Calculated properties

At the PET-OMat-S (machine-learned potential) level, TbAg2Ga [Fm-3m, No. 225] shows a frequency of the lowest Γ-point optical mode (negative values denote imaginary frequencies) of 90.85 cm-1.
According to revTPSS, CuPt-ordered In2PAs has a calculated VBM–CBM gap of 0.15 eV.
According to LDA, Mg2AgCd [Fm-3m, No. 225] has a density of states within about 0.2 eV of the Fermi energy of 0.261 states/eV per atom and an average vF of 13.00 10⁵ m/s.
According to revPBE, TaSbS5 [I4mm, No. 107] has a density of states within about 0.2 eV of the Fermi energy of 0.450 states/eV per atom.
According to LDA, In3Ga3AsSb5 [Cm, No. 8] (remark: doubtful: it includes the strain energy of another functional's geometry) has a ΔHf of -0.10 eV/atom.
At the LDA level, SnSiC2 [R3m, No. 160] shows a V/N of 13.0 Å³ per atom.
At the AM05 level, FeNi2 [I4/mmm, No. 139] shows a ΔHf of -0.05 eV/atom.
According to SCAN, MgGeN2 [R-3m, No. 166] has a conduction-band effective mass of 0.40 m0.
At the optB88-vdW level, GaB3N2As2 [Pmm2, No. 25] (at a pressure of 8 GPa) shows a calculated VBM–CBM gap of 0.28 eV.
According to PBE, GaAlSb2 [Cm, No. 8] (-1.6% uniaxial deformation along [001]) has a calculated direct band gap of 0.319 eV.
At the LDA level, LaLuO3 [P3m1] (on the lattice of LaScO3) (remark: doubtful) shows a hole eff. mass (directional harmonic avg.) of 2.259 m0.
According to PBEsol, Mg2SnSiO6 [R3, No. 146] (lattice fixed to that of Mg2GeSiO6) has a mean distance to the closest neighbouring atom of 1.843 Å and an average of the 6 shortest interatomic distances from the Sn site of 2.033 Å.
At the PBE+U level, Sr4V6O13 [I-43m] shows a magnetic moment of 0.52 μB per atom.
At the BLYP level, Al2GaPAs2 [Immm, No. 71] (at a pressure of 2 GPa) shows a density of states within about 0.2 eV of the Fermi energy of 0.388 states/eV per atom.
At the PBEsol level, Ag2Co7Sn3 [P3m1, No. 156] shows a density of states within about 0.4 eV of the Fermi energy of 1.157 states/eV per atom, a DOS spin polarization near EF of -59.65 % and a largest local spin magnetic moment μ_spin of 1.615 Bohr magnetons.
At the PBE level, GeO2 [Fm-3m] shows an energy relative to the rutile phase of 662.3 meV per atom.
According to RPBE, HfNbTi2O8 [Pm, No. 6] (remark: doubtful) has a density of states within about 0.4 eV of the Fermi energy of 0.325 states/eV per atom and a DOS spin polarization near EF of 44.52 %.
At the PBEsol level, HfZrTi2O8 [Cm] shows a static εr of 20.5.
At the LAK level, CuAgIn5Sn [P4mm, No. 99] (at a pressure of 1.5 GPa) shows a calculated VBM–CBM gap of 0.00 eV.
According to r2SCAN, CaPbHf2O6 [Amm2, No. 38] (at a pressure of 2.5 GPa) has a longest Hf–X distance (X = first-shell neighbor) of 2.162 Å and a volume strain εV of -1.744 %.
At the PBEsol level, a sheet of CdCl2 (+0.8% biaxial strain in its plane) shows a frequency of the lowest Γ-point optical mode (negative values denote imaginary frequencies) of 125.7 cm-1.
According to Vashishta (force field), β-SiC (-1.5% uniaxial deformation along [110]) has a ΔE vs. the undeformed cell of 2.489 meV per atom and a longitudinal stress in uniaxial tension (+) or compression (−) of -5.157 GPa.
According to PBE, ZnTe (ε_biax = +1.5% in the (001) plane) has a calculated direct band gap of 0.927 eV. As measured, unstrained ZnTe (F-43m) has a band gap of 2.26 eV (298 K).
According to LDA, ThReB4 [Cmmm, No. 65] has a density of states within about 0.4 eV of the Fermi energy of 0.277 states/eV per atom.
At the PW91 level, PbFe2HfO6 [R3] shows a hole eff. mass (directional harmonic avg.) of 1.711 m0 and a largest local spin magnetic moment μ_spin of 3.779 Bohr magnetons.
According to r2SCAN, PdNiGe2 [Pmn21, No. 31] (ε_biax = +1.5% in the (001) plane) has a longest Pd–X distance (X = first-shell neighbor) of 2.949 Å and a perpendicular strain ε⊥ along the (001) normal of -1.683 %.
At the PBE level, α-Ge3N4 (ε_biax = -2.4% in the (0001) plane) shows a V/N of 12.4 Å³ per atom.
According to LDA+U, CdFeO2 [Pmmm, No. 47] has a magnetic moment of 0.00 μB per atom.
According to PBEsol, Hf3Mo3CN5 [P2/m, No. 10] has a density of states within about 0.4 eV of the Fermi energy of 0.393 states/eV per atom.
According to PBE, Hf2Zr5N7 [R-3m] (-2.25% biaxial strain in the (0001) plane) has a unit-cell edge length a of 3.166 Å, a c-axis lattice parameter of 56.59 Å, a mass per unit volume of 9.243 g/cm³, a mean distance to the closest neighbouring atom of 2.260 Å, a min. Zr–1NN distance of 2.271 Å and a longest Zr–X distance (X = first-shell neighbor) of 2.304 Å.
At the r2SCAN level, Si4GeSn3 [Cmm2, No. 35] (ε_biax = +1.6% in the (001) plane, all other strains zero) shows a mean distance to the closest neighbouring atom of 2.517 Å, a min. Ge–1NN distance of 2.485 Å and a longest Ge–X distance (X = first-shell neighbor) of 2.658 Å.
At the PBEsol level, Na2SnMoO6 [R-3, No. 148] shows a calculated VBM–CBM gap of 2.34 eV.